DFT results

Q: What does MS2 give for NaBGeO4 [I-4, No. 82] (remark: doubtful: it includes the strain energy of another functional's geometry)?
A: The ΔE_f is -2.03 eV per atom.

Q: What does r2SCAN give for KNaS [P6_3/mmc, No. 194]?
A: The ΔE_f is -1.25 eV per atom.

Q: What does r2SCAN give for Sn5Pb3Si2 [Cm]?
A: The ΔE_f is 0.18 eV per atom.

Q: What does r2SCAN+SOC give for ZrVC [Cmmm, No. 65] (remark: doubtful: it includes the strain energy of another functional's geometry)?
A: The ΔE_f is -0.61 eV per atom.

Task: estimate the HSE06 result for SrMgCu2 [R3m] (remark: doubtful: it includes the strain energy of another functional's geometry).
Answer: ΔE_f -0.02 eV per atom

Task: estimate the r2SCAN result for BeZn2S3 [P3m1, No. 156].
Answer: ΔE_f -1.02 eV per atom

Task: estimate the HSE06 result for BeSe [P4_2/mnm, No. 136] (remark: doubtful: it includes the strain energy of another functional's geometry).
Answer: ΔE_f -0.88 eV per atom

Q: What does r2SCAN give for InSbV2O8 [P2]?
A: The ΔE_f is -2.06 eV per atom.

Task: estimate the rVV10 result for SnMo3Se2Te6 [P3m1, No. 156].
Answer: ΔE_f -0.16 eV per atom

Task: estimate the PBEsol result for ZrSc2Al9 [P-3m1, No. 164].
Answer: ΔE_f -0.48 eV per atom

Task: estimate the PBEsol result for Au6TeO6 [R-3].
Answer: ΔE_f -0.13 eV per atom

Q: What does r2SCAN give for NbPt3 [P4/mmm, No. 123]?
A: The ΔE_f is -0.48 eV per atom.

Q: What does PBEsol give for Sc2N [P-3m1, No. 164]?
A: The ΔE_f is -1.36 eV per atom.

Q: What does PET-MAD-S 1.6 (machine-learned potential) give for V4AuSiC2 [P-6m2, No. 187]?
A: The ΔE_f is -0.53 eV per atom.

Task: estimate the PBEsol+D3(BJ) result for Cu2InGaO4 [P-6m2, No. 187] (remark: doubtful: it includes the strain energy of another functional's geometry).
Answer: ΔE_f -1.21 eV per atom

Q: What does HSE06 give for BaSr3Ag4In4 [Pm, No. 6]?
A: The ΔE_f is -0.38 eV per atom.